The (101) surface plane of Ta$_2$HfGe$_2$ (space group P4/mbm, no. 127) (12.5 Å film) was studied in r2SCAN, where its surface energy equals 2.37 J/m2.

Within SevenNet-l3i5+D3(BJ) (machine-learned potential), the (110) surface plane of RbPS$_3$ (space group Immm, no. 71) (16.1 Å film) is found to have a surface energy of 0.17 J/m2.

Within r2SCAN+SOC, the (110) surface plane of Cu$_2$ScY (space group P4/mmm, no. 123) (7.0 Å film) (remark: doubtful: it includes the strain energy of another functional's geometry) is found to have a surface energy of 1.28 J/m2.

Within r2SCAN, the (110) surface plane of SnCoTcTi (space group F$\bar{4}$3m, no. 216) (8.7 Å film) is found to have a surface energy of 2.11 J/m2.

The (0001) surface of Ni2Sn3 (space group P63/mmc) (18.5 Å film) was studied in HSE06 (remark: doubtful: it includes the strain energy of another functional's geometry), where its surface energy equals 0.98 J/m2.

Within r2SCAN+SOC, the (0001) surface plane of Bi$_8$Pd$_3$Pt (space group R$\bar{3}$, no. 148) (11.7 Å film) (remark: doubtful: it includes the strain energy of another functional's geometry) is found to have a surface energy of 0.74 J/m2.

The (010) surface plane of GaNi$_2$Y$_2$ (space group Immm, no. 71) (13.2 Å film) was studied in r2SCAN, where its surface energy equals 1.41 J/m2.

Within r2SCAN, the (001) surface of LaPt2Ge (space group Pnma) (8.8 Å film) is found to have a surface energy of 1.21 J/m2.

Within PBEsol, the (100) surface plane of Ga$_2$In$_2$Mg (space group P4/mbm, no. 127) (3.6 Å film) is found to have a surface energy of 0.73 J/m2.

The (100) surface plane of Bi$_2$RhY (space group P4/nmm, no. 129) (9.0 Å film) was studied in r2SCAN, where its surface energy equals 0.65 J/m2.

The (10$\bar{1}$0) surface plane of ZnPtSr (space group P$\bar{6}$2m, no. 189) (18.8 Å film) was studied in PBEsol, where its surface energy equals 0.90 J/m2.

Within r2SCAN, the (110) surface plane of BiIrTh (space group F$\bar{4}$3m, no. 216) (12.0 Å film) is found to have a surface energy of 1.06 J/m2.